First-principles data

Task: estimate the r²SCAN+D3(BJ)-ATM result for a neutral In vacancy (site 3 of 4) in In4Ga3AlAs8 (space group Pm) (32-atom cell, from the pure elements) (remark: doubtful).
Answer: defect formation energy 3.84 eV

Task: estimate the r2SCAN result for the (11-20) facet of CaP2Zr (space group R3m) (9.4 Å film) (remark: doubtful: the gap is so narrow that the bands may be crossed or inverted).
Answer: theoretical band gap Eg 0.08 eV

Q: What does r2SCAN give for the (11-20) facet of Ag2BaIn4Rh (space group R-3m) (6.9 Å film)?
A: The workfunction is 3.82 eV.

Task: estimate the PBEsol result for cobalt on the aluminum site (CoAl) in AlC2O6Rb (space group R-3) (1 in 4).
Answer: M_tot per cell 4 Bohr magnetons and largest on-site spin moment 2.904 Bohr magnetons

Q: What does HSE06 give for AsBiK2Rb4 (space group P3m1)?
A: The theoretical band gap Eg is 0.32 eV.

Task: estimate the rVV10 result for MnVSn2Se8 (space group P-1) (remark: not the ground state; doubtful: it relaxed to a cell whose proportions differ from the given one's by over 8%).
Answer: D(E) averaged from about 0.4 eV below to about 0.4 eV above EF 0.585 states/eV per atom, spin polarization near the Fermi level 31.47 %, shear modulus (VRH average) 16.62 GPa, E_Hill 43.95 GPa, frequency of the highest optical mode at Γ in the computed cell 234.3 1/cm and largest on-site spin moment 2.966 Bohr magnetons

Q: What does MEAM (force field) give for the (11-20) surface of Fe3Co3Ni (space group R3m) (4.9 Å film)?
A: The γ_surf is 2.19 J m⁻².

Q: What does PBEsol give for the (10-10) facet of CrNi5 (space group P-62m) (7.4 Å film)?
A: The magnetization M is 0.24 μB per atom.

Task: estimate the PET-OMat-S (machine-learned potential) result for BaTlSb (space group P63mc).
Answer: elastic stiffness c44 17.33 GPa, Poisson's ratio from the Hill-averaged bulk and shear moduli 0.259, longitudinal wave speed cL in a polycrystal 2.639 km/s, vt (polycrystal) 1.505 km/s and Debye temperature from elastic constants 145.2 K

Task: estimate the PBEsol result for Al8GeIr2 (space group C2/m).
Answer: D(E) averaged from about 0.4 eV below to about 0.4 eV above EF 0.249 states/eV per atom

Task: estimate the HSE06 result for the (110) surface of V4Mo5 (space group I4/mmm) (6.5 Å film) (remark: doubtful: it includes the strain energy of another functional's geometry).
Answer: γ_surf 3.17 J m⁻²

Q: What does HSE06 give for BCrF6Tl (space group P1)?
A: The theoretical band gap Eg is 4.27 eV.

Task: estimate the HSE06 result for the (010) facet of AlTa3 (space group Cmcm) (4.7 Å film).
Answer: theoretical band gap Eg 0.00 eV
Measurements on bulk AlTa3 (phase not stated) find a band gap of 0 eV (metallic, no gap).

Task: estimate the BLYP result for gold on the ruthenium site (AuRu) in Al4Pt2RhRu (space group P4mm) (1 in 4).
Answer: D(E) averaged from about 0.4 eV below to about 0.4 eV above EF 0.349 states/eV per atom

Q: What does r2SCAN give for hafnium on the tungsten site (HfW) (site 3 of 3) in C4Ti5W3 (space group R3m) (1 in 12)?
A: The energy of substitution is -0.90 eV.

Task: estimate the PET-OMat-S (machine-learned potential) result for the (10-10) surface of Sc2MnRh3 (space group P-3m1) (11.5 Å film).
Answer: γ_surf 1.76 J m⁻²

Task: estimate the PBEsol result for AgBS2 (space group P2_1).
Answer: electron effective mass m* 1.46 m_0

Task: estimate the HSE12s+SOC result for the (11-20) facet of Ga3In2PSb4 (space group R3m) (8.7 Å film).
Answer: valence band maximum below the vacuum level 5.00 eV

Q: What does r2SCAN give for Au3Ni (space group P4/mmm)?
A: The enthalpy of formation is 0.06 eV/atom.

Q: What does AM05 give for the (110) facet of Au4NiZn3 (space group P4/mmm) (8.8 Å film)?
A: The workfunction is 4.85 eV.

Task: estimate the r²SCAN+SOC result for GeInMg2Sr (space group I4mm).
Answer: D(E) averaged from about 0.2 eV below to about 0.2 eV above EF 0.242 states/eV per atom

Q: What does HSE06 give for the (100) facet of NbScSi (space group I4/mmm) (3.8 Å film) (remark: doubtful: it includes the strain energy of another functional's geometry)?
A: The γ_surf is 2.00 J m⁻².

Q: What does HSE06 give for substitutional zinc (ZnW) (12-fold site) in A15 W (1 in 32)?
A: The D(E) averaged from about 0.4 eV below to about 0.4 eV above EF is 0.327 states/eV per atom.

Task: estimate the WC result for Ga4HfZn2Zr (space group I4/mmm) (remark: doubtful: it includes the strain energy of another functional's geometry).
Answer: alloy formation enthalpy from the P4/mmm parent compounds ZrZnGa2 and HfZnGa2 0.210 meV atom⁻¹